Simulation summary

Task: estimate the DFT-r2SCAN result for InSnF5 in P2/c.
Answer: energy of formation -2.63 eV/atom

Q: What does r2SCAN+U give for MgFeO2 in Pmma?
A: The energy of formation is -2.23 eV/atom.

Q: What does r2SCAN+rVV10 give for TaNbO5 in Cc?
A: The energy of formation is -3.03 eV/atom.

Q: What does r2SCAN+U give for Gd7Cu16TaO32 in C2?
A: The energy of formation is -1.89 eV/atom.

Q: What does DFT-r2SCAN give for Cs3BiS3 in P213?
A: The energy of formation is -1.14 eV/atom.

Q: What does DFT-r2SCAN give for Cu3Mg2TaO6 in P63/mcm?
A: The energy of formation is -2.10 eV/atom.

Q: What does r2SCANh give for Rb2LiCuGa2Al2S8 in C2/c?
A: The energy of formation is -1.27 eV/atom.

Task: estimate the r2SCAN+rVV10 result for beryllium chromate in P3121.
Answer: energy of formation -2.14 eV/atom

Task: estimate the DFT-r2SCAN result for Ti7B4C5 in R-3m.
Answer: energy of formation -1.02 eV/atom

Task: estimate the DFT-r2SCAN result for Sc3Mo2Pb2B8 in P-6m2.
Answer: energy of formation -0.57 eV/atom

Task: estimate the LAK result for BaCaMgP2 in Cmc21.
Answer: energy of formation -1.22 eV/atom

Q: What does DFT-PBEsol give for ordered PtGe0.5Si0.5 in P21/m?
A: The energy of formation is -0.62 eV/atom.

Q: What does DFT-r2SCAN give for SrNb2Se4 in Pmmn?
A: The energy of formation is -1.40 eV/atom.

Task: estimate the HSEsol result for MgAlSbTe in Pmn21.
Answer: energy of formation -0.59 eV/atom

Task: estimate the DFT-r2SCAN result for BaSc8SnSb2Te7 in P2/m.
Answer: energy of formation -1.34 eV/atom

Task: estimate the DFT-r2SCAN result for TiTaReAg in P4/nmm.
Answer: energy of formation -0.29 eV/atom

Task: estimate the r2SCAN+rVV10 result for Rb3SbTe4 in I-43m.
Answer: energy of formation -0.81 eV/atom

Q: What does r2SCAN+rVV10 give for Hg2Cd2TeSe3 in C2?
A: The energy of formation is -0.43 eV/atom.

Q: What does DFT-r2SCAN give for GaAl(BO3)2 in R-3?
A: The energy of formation is -2.65 eV/atom.

Q: What does DFT-r2SCAN give for Sc35GeN32 in P4mm?
A: The energy of formation is -2.06 eV/atom.

Task: estimate the DFT-r2SCAN result for AuInS2 in R-3m.
Answer: energy of formation -0.28 eV/atom

Q: What does r2SCAN+rVV10 give for Ba2ThSn2P4 in P-3m1?
A: The energy of formation is -1.04 eV/atom.

Q: What does r2SCAN+rVV10 give for CsY2Zr3N6 in P-3m1?
A: The energy of formation is -1.78 eV/atom.

Q: What does DFT-r2SCAN give for SrAuO2 in C2/m?
A: The energy of formation is -1.69 eV/atom.

Q: What does DFT-r2SCAN give for Cu2ReO5 in C2/m?
A: The energy of formation is -1.20 eV/atom.

Task: estimate the DFT-r2SCAN result for Y6Zr21C26 in Fm-3m.
Answer: energy of formation -0.82 eV/atom

Q: What does DFT-r2SCAN give for Hf7SnV8W4O48 in P1?
A: The energy of formation is -2.83 eV/atom.

Task: estimate the r2SCAN+rVV10 result for Al2SnSe4 in C2/c.
Answer: energy of formation -0.84 eV/atom

Q: What does DFT-r2SCAN give for Ti4Si3As5 in P-42m?
A: The energy of formation is -0.67 eV/atom.

Q: What does r2SCAN+rVV10 give for TlPO4 in Cmcm?
A: The energy of formation is -1.81 eV/atom.

Task: estimate the DFT-HSE06 result for Li4P2Se6 in P-31m.
Answer: energy of formation -0.82 eV/atom

Task: estimate the r2SCAN+rVV10 result for Ca4MgSe5 in I4/m.
Answer: energy of formation -2.14 eV/atom